DFT results

Calculations on Ca<sub>3</sub>Ag<sub>8</sub> [No. 229] (structure optimized with r2SCAN) with LAK + Boltzmann transport with a constant mean free path (remark: the same calculation in r2SCAN missed its lab check) yield an apparent carrier concentration from the magnitude of the mean Hall coefficient at 295 K of 1.39 ×10²² cm⁻³ and a ratio of Hall mobility to mean free path (in nm) at 295 K of 2.30 cm²/Vs.

With HSE06 + Boltzmann transport with a constant mean free path, we obtain for PdP3 [Im-3] (r2SCAN structure) (remark: the same calculation in r2SCAN missed its lab check) an apparent carrier concentration from the magnitude of the mean Hall coefficient at 295 K of 1.16 ×10²² cm⁻³ and a ratio of Hall mobility to mean free path (in nm) at 295 K of 2.09 cm²/Vs.

With r2SCAN + Boltzmann transport with a constant mean free path, we obtain for La<sub>2</sub>MgCu<sub>2</sub> [No. 127] (structure optimized with r2SCAN) (remark: this method missed its lab check) an apparent carrier concentration from the magnitude of the mean Hall coefficient at 295 K of 3.62 ×10²² cm⁻³ and a ratio of Hall mobility to mean free path (in nm) at 295 K of 1.07 cm²/Vs.

Calculations on ScPtGa [No. 62] (crystal structure from r2SCAN, cell edges b, a, c in order of increasing length) with HSE06 + Boltzmann transport with a constant mean free path (remark: the same calculation in r2SCAN missed its lab check; so anisotropic that a polycrystal's value can lie far from the mean) yield an apparent carrier concentration from the magnitude of the mean Hall coefficient at 295 K of 6.62 ×10²² cm⁻³ and a ratio of Hall mobility to mean free path (in nm) at 295 K of 0.678 cm²/Vs.

Calculations on Y<sub>2</sub>Al<sub>3</sub>Si<sub>2</sub> [No. 12] (r²SCAN geometry, b < c < a setting) with LAK + Boltzmann transport with a constant mean free path (remark: the same calculation in r2SCAN missed its lab check) yield an apparent carrier concentration from the magnitude of the mean Hall coefficient at 295 K of 1.25 ×10²² cm⁻³ and a ratio of Hall mobility to mean free path (in nm) at 295 K of 2.53 cm²/Vs.

With LAK + Boltzmann transport with a constant mean free path, we obtain for HfVSi [No. 129] (structure optimized with r2SCAN) (remark: the same calculation in r2SCAN missed its lab check; so anisotropic that a polycrystal's value can lie far from the mean) an apparent carrier concentration from the magnitude of the mean Hall coefficient at 295 K of 4.49 ×10²² cm⁻³ and a ratio of Hall mobility to mean free path (in nm) at 295 K of 0.848 cm²/Vs.

With PBEsol + Boltzmann transport with a constant mean free path, we obtain for 1T-Nb<sub>2</sub>CS<sub>2</sub> [No. 164] (structure optimized with r2SCAN) (remark: the same calculation in r2SCAN missed its lab check; without dispersion, so weakly bound layers or chains may lie too far apart; so anisotropic that a polycrystal's value can lie far from the mean; numerically unsure, as it hardly conducts in one direction) an apparent carrier concentration from the magnitude of the mean Hall coefficient at 295 K of 1.34 ×10²² cm⁻³.

With LAK + Boltzmann transport with a constant mean free path, we obtain for NbRhP [Pnma] (r2SCAN structure, axes b < a < c) (remark: the same calculation in r2SCAN missed its lab check) an apparent carrier concentration from the magnitude of the mean Hall coefficient at 295 K of 2.22 ×10²² cm⁻³ and a ratio of Hall mobility to mean free path (in nm) at 295 K of 1.71 cm²/Vs.

Calculations on Y<sub>5</sub>Ge<sub>4</sub> [No. 64] (r²SCAN geometry, b < c < a setting) with HSE06 + Boltzmann transport with a constant mean free path (remark: the same calculation in r2SCAN missed its lab check; so anisotropic that a polycrystal's value can lie far from the mean) yield an apparent carrier concentration from the magnitude of the mean Hall coefficient at 295 K of 0.945 ×10²² cm⁻³ and a ratio of Hall mobility to mean free path (in nm) at 295 K of 1.85 cm²/Vs.

Calculations on CaAuIn<sub>2</sub> [No. 63] (r2SCAN cell and atomic positions, with b > c > a) with PBEsol + Boltzmann transport with a constant mean free path (remark: the same calculation in r2SCAN missed its lab check) yield an apparent carrier concentration from the magnitude of the mean Hall coefficient at 295 K of 4.70 ×10²² cm⁻³ and a ratio of Hall mobility to mean free path (in nm) at 295 K of 0.678 cm²/Vs.

With PBEsol + Boltzmann transport with a constant mean free path, we obtain for MgGa<sub>2</sub> [No. 194] (structure optimized with r2SCAN) (remark: the same calculation in r2SCAN missed its lab check) an apparent carrier concentration from the magnitude of the mean Hall coefficient at 295 K of 1.87 ×10²² cm⁻³ and a ratio of Hall mobility to mean free path (in nm) at 295 K of 2.35 cm²/Vs.

Calculations on YIr2Si2 [I4/mmm] (r2SCAN structure) with HSE06 + Boltzmann transport with a constant mean free path (remark: the same calculation in r2SCAN missed its lab check) yield an apparent carrier concentration from the magnitude of the mean Hall coefficient at 295 K of 2.13 ×10²² cm⁻³ and a ratio of Hall mobility to mean free path (in nm) at 295 K of 1.63 cm²/Vs.